Calculated properties

HSE run on Ge₃SbN₃S₃ (space group P6₃, no. 173) finished: theoretical bandgap energy = 3.29 eV
HSE run on Tl₂SiO₅ (space group C2/c, no. 15) finished: theoretical bandgap energy = 1.65 eV
r2SCAN+rVV10 run on Pb₈Bi₉Te₉ (space group C2/m, no. 12) finished: theoretical bandgap energy = 0.00 eV
HSE run on CaSn2P2 (space group R-3m) finished: theoretical bandgap energy = 0.00 eV
HSE run on MgCrO₄ (space group P6₃mc, no. 186) finished: theoretical bandgap energy = 3.92 eV
HSE run on SrLa₂Al₂TiO₉ (space group P3c1, no. 158) finished: theoretical bandgap energy = 4.74 eV
HSE run on Rb₃LaIrO₆ (space group P6₃/mmc, no. 194) finished: theoretical bandgap energy = 2.01 eV
HSE run on Cs6RbSiAs7S15 (space group P1) finished: theoretical bandgap energy = 2.76 eV
HSE run on orthorhombic BaCl2 (space group Pnma) finished: theoretical bandgap energy = 6.29 eV
HSE run on Li14MnN5 (space group Cmmm) finished: theoretical bandgap energy = 0.96 eV
HSE run on IrPS (space group P2₁3, no. 198) finished: theoretical bandgap energy = 2.68 eV
G0W0 with spin-orbit coupling run on SrBeBiH (space group R-3m) finished: theoretical bandgap energy = 0.89 eV